Simulation summary

GdNbO4 (C2/c) by r2SCAN -> atomic volume 12.7 Å3/atom
monoclinic Te8S (C2, monoclinic) by r2SCAN -> shear modulus μ 10 GPa, modulus of elasticity 24 GPa
double perovskite Ca2CoTeO6 by r²SCAN+U -> shear modulus μ 67 GPa, modulus of elasticity 176 GPa
rhombohedral Na3TlF6 (R3, rhombohedral), gap: G0W0 by the Bethe-Salpeter equation (on r²SCAN's bands) -> lowest singlet exciton binding energy from the Bethe–Salpeter equation 2.104 eV, energy offset ΔE of the lowest optically bright exciton from the lowest singlet state 280 meV, energy spacing from the lowest singlet exciton (S_1) to the first nondark one 0.000 meV, total oscillator strength f_tot of the first bright exciton 0.46 per nm³, oscillator strength f of the lowest-energy bright exciton, maximized over light polarization 1.4 per nm³, singlet–triplet energy gap ΔE_ST 1113.0 meV
tetragonal Ga4GeS4 (I-4, tetragonal) by r²SCAN+rVV10 -> enthalpy of formation -0.66 eV atom⁻¹
rhombohedral Mg2FeSbO6 (R3, rhombohedral) by r²SCAN+U (remark: without scattering by spins) -> lattice thermal conductivity along the a axis at 300 K from the Boltzmann transport equation with r2SCAN+U 11.95 W/m·K, lattice thermal conductivity along the b axis at 300 K (BTE, r2SCAN+U) 11.95 W/m·K, c-axis lattice thermal conductivity at 300 K from the Boltzmann transport equation with r2SCAN+U 12.90 W/m·K, largest eigenvalue of κ_lat (r2SCAN+U, phonon BTE, T = 300 K) 12.90 W/m·K, average κ_L at 300 K without isotope scattering (r2SCAN+U, phonon BTE) 12.36 W/m·K
tetragonal ordered Ge0.75Si0.25OSe (P-4, tetragonal) by r2SCAN -> enthalpy of formation -1.23 eV atom⁻¹
BPH6 (Pmn21), (111) surface by r²SCAN+rVV10 -> surface energy γ 0.23 J m⁻²
rhombohedral Cu3TaTe3Se (R3m, rhombohedral), temperature: 300 by Boltzmann equation in PET-MAD, on a structure that the potential relaxed and DFT didn't -> average lattice thermal conductivity at 300 K from the Boltzmann transport equation with a machine-learned potential 5.19 W/m·K, κ_ph at 300 K along the most thermally conductive direction, from the BTE using a machine learning potential (MLP) 5.49 W/m·K, LTC in the most thermally resistive direction at 300 K from the phonon Boltzmann equation with MLIP force constants 5.04 W/m·K, lattice thermal conductivity anisotropy ratio κ_max/κ_min at 300 K (BTE, machine-learned potential) 1.09, κ_L,avg (300 K, isotopically pure, BTE, MLIP) 5.25 W/m·K, MLIP-BTE average phonon linewidth normalized by frequency at 300 K 1.70 %
triclinic MgSc5Ti13N20 (P1, triclinic), wavelength: 633, thickness: 10 by r²SCAN, from the optical spectrum -> Drude plasma frequency 3.03 eV
hexagonal Cu5Si3 (P63/mcm, hexagonal) by r2SCAN -> calculated energy band gap 0.00 eV
monoclinic CaLa4Pb2GeBi (C2/m, monoclinic) by r2SCAN -> D_calc 7.23 g cm⁻³, cohesive energy E_c 4.22 eV atom⁻¹, density of states at the Fermi energy 0.341 per eV per atom
cubic CsMgBr3 (Pm-3m, cubic), temperature: 600, bands: hse06, doping: 21 by Boltzmann transport with scattering in proportion to the density of states (r²SCAN's bands fitted to HSE06's, with spin-orbit coupling) -> thermoelectric power for 10²¹ holes/cm³ at 600 K assuming a relaxation time inversely proportional to the density of states 93 μV/K
monoclinic LiAgTiO3 (C2/c, monoclinic) by HSE06 -> net magnetic moment μ 0.00 μB/atom
ZnAl2SnAs4 (I-4) by HSE06+D3 -> enthalpy of formation -0.38 eV atom⁻¹
orthorhombic Gd3ScO6 (Cmc21, orthorhombic) by Boltzmann equation in r²SCAN (remark: without scattering by spins) -> r2SCAN Boltzmann-transport lattice thermal conductivity anisotropy (highest/lowest direction) at 300 K 1.46, lattice contribution to the thermal conductivity along the least conducting axis at 300 K, calculated by solving the BTE with the r²SCAN functional 3.42 W/m·K, average lattice thermal conductivity at 300 K from the Boltzmann transport equation with r2SCAN 3.99 W/m·K